DFT results

Q: What does PET-OMAD-S (machine-learned potential) give for NbVMo2 (Fm-3m, #225)?
A: The speed of sound (longitudinal, polycrystalline) is 5.516 km s⁻¹, the isotropic aggregate VS is 2.435 km s⁻¹ and the ΘD (elastic) is 330.5 K.